PBEsol gives Ti4N3 in I4/mmm (at 5 GPa) a density of states within about 0.2 eV of the Fermi level of 0.522 states/eV per atom. r2SCAN gives B2 CoSi (-1.6% uniaxial strain along [001]) (remark: doubtful: the average over energy may be far from the value at the Fermi level itself, and can even change the other way) a density of states within about 0.2 eV of the Fermi level of 0.543 states/eV per atom. r2SCAN predicts that Ca2La2Pd2CuAg in Cm (at 1.5 GPa) has a density of states within about 0.2 eV of the Fermi level of 0.661 states/eV per atom. MVS predicts that SmCo3B2 in P6/mmm (remark: doubtful) has a density of states within about 0.2 eV of the Fermi level of 1.080 states/eV per atom, a spin polarisation near the Fermi level of 66.64 % and a largest spin moment on one atom of 5.312 μB. LDA predicts that Hf2NbAl in Cmcm has a density of states within about 0.2 eV of the Fermi level of 0.828 states/eV per atom. PBEsol predicts that MnPd3PtNi3 in P-4m2 (on the lattice of MnFe3PtNi3) (remark: doubtful) has a density of states within about 0.2 eV of the Fermi level of 1.259 states/eV per atom, a spin polarisation near the Fermi level of -8.52 % and a largest spin moment on one atom of 2.799 μB. PBEsol predicts that Ca2CuGe2 in C2/m (-0.5% uniaxial strain along [100]) has a density of states within about 0.2 eV of the Fermi level of 0.319 states/eV per atom, an energy relative to the unstrained cell of 0.215 meV/atom and a uniaxial stress, positive in tension of -0.498 GPa. HSE06 gives Ba2Li3Se2Te2 in I4/mmm a density of states within about 0.2 eV of the Fermi level of 0.134 states/eV per atom. r2SCAN gives NbW2 in Fd-3m (on the lattice of ZrW2) a density of states within about 0.2 eV of the Fermi level of 1.020 states/eV per atom, a shear modulus (Hill average) of 73.26 GPa, a Young's modulus (Hill average) of 195.9 GPa, an elastic constant C11 of 273.4 GPa, an elastic constant C12 of 163.9 GPa and an elastic constant C44 of 89.09 GPa. PBEsol gives Mo2Ga2C in P63/mmc a density of states within about 0.2 eV of the Fermi level of 0.398 states/eV per atom. HSE06 gives Ni2CoCuSn4 in P-3m1 a density of states within about 0.2 eV of the Fermi level of 0.415 states/eV per atom. r2SCAN gives MnFeGe in Pmmn a density of states within about 0.2 eV of the Fermi level of 0.448 states/eV per atom, a spin polarisation near the Fermi level of -36.62 %, a largest spin moment on one atom of 3.362 μB and an orbital moment of the most magnetic element of 0.018 μB.